Compound & Space group & System & Theory & Remark & Result \\
\hline
Pt2Sn3 & R-3c & (11-20) surface, 10.2 Å film & DFT (PBEsol) & - & surface energy σ 1.1 J/m^2 \\
MgV2Cl6 & C2/m & - & HSE12 & not the ground state; doubtful & harmonic average of the effective mass of holes over crystal directions 5.768 mₑ \\
Pd$_{3}$Co & P4/mmm & Ag on the Pd site (next to 12 Pd), 1 in 24 & DFT (PBEsol) & - & electronic density of states near the Fermi level (within about 0.4 eV) 1.116 states/eV per atom; spin polarization ratio near the Fermi energy -45.89 %; highest spin magnetic moment among all atomic sites 2.067 μB \\
Ba2PtAuAl4 & Amm2 & (010) surface, 4.3 Å film & r2SCAN meta-GGA & - & surface energy σ 1.1 J/m^2 \\
B-vanadium pentoxide & - & Pb on the vanadium site, 1 in 8 & r2SCAN meta-GGA & - & unit-cell edge length a 12.21 angstrom; b-axis length 4.697 angstrom; c-axis lattice parameter 5.440 angstrom; mean distance between the dopant and its 3 nearest neighbours 2.099 angstrom; lattice volume change on a per-atom basis 6.459 % \\
TaGe2 & P6222 & (0001) surface, 11.2 Å film & SevenNet-0 (machine-learned potential) & - & surface energy σ 1.1 J/m^2 \\
PdRhLaSbAs & P4/nmm & (100) surface plane, 8.9 Å film & r2SCAN meta-GGA & - & electronic density of states near the Fermi level (within about 0.2 eV) 0.556 states/eV per atom \\
NbRbI$_{5}$Cl & P1 & - & PET-OMAD-S (machine-learned potential) & - & formation energy per atom -1.0 eV atom⁻¹ \\